DFT results

We ran DFT-r2SCAN on the (120) surface of Cu2HgSiS4 (Pmn21) and found that its surface energy per unit area is 0.2 J m⁻².

When Sn2AgRh5 (#141) is calculated with DFT-r2SCAN, the density ρ is 11.48 g/cc, the energy of cohesion is 4.81 eV/atom and the N(EF) is 0.593 per eV per atom.

We ran r²SCAN+U on a neutral O-site vacancy in MnLi6O4 (#137) and found that its vacancy-induced change in total magnetic moment is 0.00 μ_B.

We ran DFT-r2SCAN on a neutral Co-site vacancy in β-AlCo (Co-rich) and found that its E_form is 1.4 eV.

We ran a learned potential, on slabs that it relaxed and DFT didn't on AuEr2 (#62) and found that its mean surface energy γ of the equilibrium morphology (slabs relaxed by ML force field, not by DFT) is 1.38 J m⁻², its relative area of the predominant {hkl} family on the equilibrium crystal shape (ECS), from MLIP-optimized slabs without DFT reoptimization is 23 %, its Wulff shape flatness (MLIP-relaxed slabs, no DFT relaxation) is 1.01, its elongation of the Wulff construction from slabs optimized with a machine learning interatomic potential but not with DFT is 1.01 and its sphericity of the equilibrium crystal shape from slabs relaxed with a machine-learning potential rather than DFT is 0.97.

We ran r²SCAN+rVV10, against HSE06's band edges on interstitial H in Cu2MgSiTe4 (I-42m) and found that its donor ionization energy is 1.09 eV, its acceptor ionization energy is 0.47 eV, its depth of the deepest CTL from the closest band edge is 0.47 eV and its H⁺ interstitial formation energy at the valence band edge is 1.36 eV.

When ordered OsGe0.25Si1.75 (#9) is calculated with DFT-HSE06, the computed bandgap energy is 1.1 eV.

We ran r²SCAN, against HSE06's band edges on a H interstitial in Be7Si7B2As16 (#81) and found that its acceptor ionization energy is 0.89 eV, its depth of the deepest CTL from the closest band edge is 0.63 eV and its H⁺ interstitial formation energy at the valence band edge is 1.53 eV.